| crystal | system | theory | remark | result |
|---|---|---|---|---|
| Zr at the Σ5 (001) twist grain boundary in bcc Mo | A = 0.99 nm² per solute | r2SCAN | not checked against measurements | E_seg^FS (substitutional site in bulk Mo → most stable site on either fracture surface, negative = bound) -1.22 eV |
| Sc at the Mo/TiN coincidence phase boundary, (110) plane of Mo against the N-terminated (111) plane of TiN | solute coverage 1 atom per 0.98 nm², 14:13 coincidence cell, 0.8° rotation, TiN strained 0.2% and -2.7% | r2SCAN | not checked against measurements; an idealized interface, with no sites tried inside the TiN; the fracture surfaces are metastable | free-surface segregation energy of a solute from a substitutional site in bulk Mo to the TiN fracture surface (negative if bound) -4.96 eV |
| Ni at the coincidence interface of Mo(110) with Ti(0001) | one solute atom per 1.05 nm², matched at 15:14 surface cells, rotated by 0.4°, Ti strained by 1.4% and -0.6% | r2SCAN | not checked against measurements; an idealized interface, with no sites tried inside the Ti; the partner has distorted; may depend strongly on the coverage; the host has moments that may be an artifact | ΔE_seg (free surface) for a solute moving from a bulk Mo substitutional site onto the Mo fracture surface, negative if bound -0.83 eV |
| Hf at the coincidence interface of Mo(110) with O-terminated α-quartz SiO2(0001) | one solute atom per 1.19 nm², matched at 17:6 surface cells, rotated by 4.7°, SiO2 strained by -0.9% and -4.3% | r2SCAN | not checked against measurements; an idealized interface, with no sites tried inside the SiO2; the partner has distorted; the conductor would break within itself first; the fracture surfaces are metastable; the bare oxygen-rich face may have a lower form | ΔE_seg (free surface) for a solute moving from a bulk Mo substitutional site onto the Mo fracture surface, negative if bound -0.79 eV |